When ordered Ga0.5Al0.5P0.5Sb0.5 in Pmm2, #25 (shear strain of +4.5% between the [010] and [001] directions) is calculated with GGA-PBEsol, the average nearest-neighbor distance ⟨d_NN⟩ is 2.448 Å, the shortest center-to-vertex distance in the Sb coordination polyhedron is 2.575 Å and the longest Sb bond length in the first coordination shell is 2.620 Å.

When Mg2CuCd in Fm-3m, #225 (in the Mg2AuCd lattice) is calculated with GGA-PBEsol, the average nearest-neighbor distance ⟨d_NN⟩ is 2.884 Å and the ⟨d⟩ from the Cu site to its 8 NNs is 2.884 Å.

When GeBi2P2I2 in R-3m, #166 (in the GeBi2As2I2 lattice) is calculated with rev-vdW-DF2, the average nearest-neighbor distance ⟨d_NN⟩ is 2.963 Å and the ⟨d⟩ from the P site to its 6 NNs is 2.842 Å.

We ran GGA-PBEsol on PtNiAs in P4/nmm, #129 (in the RhNiAs lattice) and found that its average nearest-neighbor distance ⟨d_NN⟩ is 2.359 Å and its ⟨d⟩ from the Pt site to its 13 NNs is 2.794 Å.

We ran GGA-PBEsol on scandium aluminate perovskite in Pnma, #62 (under uniaxial strain of +3% in the [001] direction, other dimensions fixed) and found that its average nearest-neighbor distance ⟨d_NN⟩ is 1.951 Å, its shortest center-to-vertex distance in the Al coordination polyhedron is 1.912 Å and its longest Al bond length in the first coordination shell is 1.926 Å.

We ran GGA-PBEsol on ordered Sc0.5In0.5N in R-3m, #166 (under uniaxial strain of -2.25% in the [0001] direction, other dimensions fixed) and found that its average nearest-neighbor distance ⟨d_NN⟩ is 2.245 Å, its shortest center-to-vertex distance in the N coordination polyhedron is 2.226 Å and its longest N bond length in the first coordination shell is 2.302 Å.

When a 2D form of W2MoS6 (+2.4% in-plane uniaxial strain perpendicular to the shortest lattice vector, other dimensions fixed) is calculated with GGA-PBEsol, the average nearest-neighbor distance ⟨d_NN⟩ is 2.399 Å, the vertical height h between the lowest and highest atoms is 3.108 Å, the shortest center-to-vertex distance in the S coordination polyhedron is 2.396 Å and the longest S bond length in the first coordination shell is 2.419 Å.

When ordered Hg0.5Zn0.5Se in P63mc, #186 (in the HgZnS2 lattice) is calculated with GGA-PBE, the average nearest-neighbor distance ⟨d_NN⟩ is 2.425 Å and the ⟨d⟩ from the Se site to its 4 NNs is 2.485 Å.